First-principles data

| crystal | symmetry | functional | remark | result |
|---|---|---|---|---|
| R-3c Al2O3(0001) on P42/mnm SnO2(100) | - | r2SCAN+rVV10 with HSE06 band edges | - | barrier height for holes going from Al2O3 to SnO2 1.66 eV; barrier height for electrons going from SnO2 to Al2O3 7.00 eV |
| R-3m NaRhO2(0001) on P-3m1 MgCl2(0001) | - | r2SCAN+rVV10 | - | interfacial work of separation 0.224 J m-2; shortest nearest-neighbour distance across the interface 2.92 angstrom; dipole-induced potential shift at the interface 0.00769 eV |
| cubic KBr(110) covered by tetragonal Cu2ZnGeS4(110), lattice match 2 | - | r2SCAN+rVV10 | - | interfacial work of separation 0.366 J m-2; shortest nearest-neighbour distance across the interface 2.41 angstrom; dipole-induced potential shift at the interface 1.30 eV |
| Si0.96875Sn0.03125/Si0.53125Ge0.46875 heterojunction, pseudomorphic on Si0.75Ge0.25(001) | - | HSE06 + SOC | - | barrier height for electrons going from Si0.96875Sn0.03125 to Si0.53125Ge0.46875 0.255 eV; barrier height for holes going from Si0.96875Sn0.03125 to Si0.53125Ge0.46875 -0.317 eV; computed energy gap of Si0.96875Sn0.03125 0.982 eV; computed energy gap of Si0.53125Ge0.46875 0.920 eV |
| bilayer of BiOCl | - | r2SCAN+rVV10 | - | work of adhesion 0.403 J m-2; shear stiffness per unit area 35.4 GPa/nm; vertical distance between the layers' facing surface atoms 2.23 angstrom |
| apatite Ca5P3O12F(0001) on top of hexagonal MoS2(0001) | - | r2SCAN+rVV10 with HSE06 band edges | - | barrier height for holes going from Ca5P3O12F to MoS2 -1.54 eV; barrier height for electrons going from MoS2 to Ca5P3O12F 4.56 eV |
| cubic CdSe(100) covered by hexagonal NdGa2(10-12) | - | r2SCAN+rVV10 | - | shortest nearest-neighbour distance across the interface 2.67 angstrom; dipole-induced potential shift at the interface -1.75 eV |
| tetragonal BaWO4(001) covered by rhombohedral Ba2NF(10-14) | - | r2SCAN+rVV10 | - | interfacial work of separation 0.656 J m-2; shortest nearest-neighbour distance across the interface 2.72 angstrom; dipole-induced potential shift at the interface -0.934 eV |
| In0.3125Ga0.6875Sb/In0.125Al0.625Ga0.25Sb on InAs0.375Sb0.625(001) | - | HSE06 + SOC | a layer has next to no gap | barrier height for electrons going from In0.3125Ga0.6875Sb to In0.125Al0.625Ga0.25Sb 0.678 eV; barrier height for holes going from In0.3125Ga0.6875Sb to In0.125Al0.625Ga0.25Sb 0.251 eV; computed energy gap of In0.3125Ga0.6875Sb 0.0412 eV; computed energy gap of In0.125Al0.625Ga0.25Sb 0.971 eV |
| V(110) on AlF3(01−12) (rhombohedral trifluoride structure) | - | r2SCAN+rVV10 | this method failed a lab check: a work of adhesion's change between two substrates | interfacial work of separation 1.10 J m-2; effective work of adhesion min(W_sep, 2γ_metal) 1.10 J m-2; contact angle 128 deg |
| orthorhombic RuSb2(010) on top of trigonal ZrSe2(0001) | - | r2SCAN+rVV10 with HSE06 band edges | - | barrier height for holes going from RuSb2 to ZrSe2 0.169 eV; barrier height for electrons going from ZrSe2 to RuSb2 -0.155 eV |
| Ama2 Sr2GeSe4(010) on P42/mnm GeO2(100) | - | r2SCAN+rVV10 | - | interfacial work of separation 0.426 J m-2; shortest nearest-neighbour distance across the interface 2.49 angstrom; dipole-induced potential shift at the interface -1.46 eV |
| CdBr2 on HfS2 | - | r2SCAN+rVV10 with HSE06 band edges | this method failed a lab check: barrier for holes | barrier height for holes going from HfS2 to CdBr2 1.02 eV |
| single-layer MoSSe (Se side down) contacted by TiTe2 | - | r2SCAN+rVV10 | - | unrelaxed work of separation W_sep 0.277 J m-2; monolayer–substrate separation 3.63 angstrom; work function Φ of the contact 5.03 eV; change in vacuum level upon adsorption of the 2D material 0.660 eV |
| Fm-3m Pt(111) on P63/mmc Ti3Al(0001) | - | r2SCAN+rVV10 | - | interfacial work of separation 6.51 J m-2; shortest nearest-neighbour distance across the interface 2.61 angstrom; CPD 1.38 eV |
| cubic AlP(110) covered by cubic BP(110) | - | r2SCAN+rVV10 | - | interfacial work of separation 1.84 J m-2; shortest nearest-neighbour distance across the interface 1.96 angstrom; dipole-induced potential shift at the interface 0.896 eV |
| Pmmn Cu3Ge(001) on P-6m2 InSe(0001) | - | r2SCAN+rVV10 | - | shortest nearest-neighbour distance across the interface 2.61 angstrom; dipole-induced potential shift at the interface 0.218 eV |
| Fe2P-type Pd2Si(10-10)/rhombohedral CaPdF6(12-32) stack | - | r2SCAN+rVV10 with HSE06 band edges | this method failed a lab check: a barrier's change between two metals on one substrate | electron barrier height 0.742 eV; hole barrier height 3.69 eV |
| Fm-3m Cu(110) on C2/m CoGe(001), fit 3 | - | r2SCAN+rVV10 | - | shortest nearest-neighbour distance across the interface 2.27 angstrom; CPD 0.636 eV |
| orthorhombic YAlO3(001) covered by cubic YMg(110) | - | r2SCAN+rVV10 | this method failed a lab check: work of separation | interfacial work of separation 2.39 J m-2 |
| half-Heusler YNiSb(110) on top of orthorhombic CaSO4(100) | - | r2SCAN+rVV10 with HSE06 band edges | - | barrier height for holes going from YNiSb to CaSO4 5.10 eV; barrier height for electrons going from CaSO4 to YNiSb -2.72 eV |
| ordered PbTe0.5Se0.5 | R-3m | derived from HSE06 and from an estimate of the branch point (r2SCAN+rVV10) | - | shifted charge neutrality level (CNL) relative to the CBM -0.658 eV |
| full-Heusler Co2MnAl(100)/cubic ZnTe(100) stack | - | r2SCAN+rVV10 with HSE06 band edges | this method failed a lab check: a barrier's change between two metals on one substrate | electron barrier height 1.56 eV; hole barrier height 0.477 eV |
| PtGe–Si(001) interface | - | r²SCAN | - | interfacial energy 0.319 J m-2 |
| cubic Pr2O3(110) on top of cubic InP(110) | - | r2SCAN+rVV10 with HSE06 band edges | 4f levels left out | barrier height for holes going from Pr2O3 to InP -2.41 eV; barrier height for electrons going from InP to Pr2O3 1.25 eV |
| cubic LaS(100) covered by bct In(001) | - | r2SCAN+rVV10 | - | interfacial work of separation 1.15 J m-2; shortest nearest-neighbour distance across the interface 3.38 angstrom; CPD 2.07 eV |
| V5Se4 | C2/m | r²SCAN | - | bulk modulus B_0 61 GPa |
| orthorhombic InGaN2(010) [wurtzite (10-10)] covered by orthorhombic AlGaN2(100) [wurtzite (11-20)] | - | r2SCAN+rVV10 | - | interfacial work of separation 2.05 J m-2; shortest nearest-neighbour distance across the interface 1.55 angstrom; dipole-induced potential shift at the interface -0.271 eV |
| R-3m Y2C(0001) on Fm-3m Rh(111) | - | r2SCAN+rVV10 | - | interfacial work of separation 4.16 J m-2; shortest nearest-neighbour distance across the interface 2.67 angstrom; CPD -1.14 eV |
| rhombohedral Sb(0001) covered by tetragonal NbP(103) | - | r2SCAN+rVV10 | - | interfacial work of separation 0.864 J m-2; shortest nearest-neighbour distance across the interface 2.67 angstrom; CPD 0.746 eV |
| monoclinic Al2O3(100) covered by B2 TmTl(100) | - | r2SCAN+rVV10 | - | shortest nearest-neighbour distance across the interface 2.30 angstrom; dipole-induced potential shift at the interface 1.03 eV |
| WO3(001) (monoclinic tungsten trioxide structure)–Bi(0001) interface | - | r2SCAN+rVV10 | - | equilibrium interfacial distance d_0 1.78 angstrom |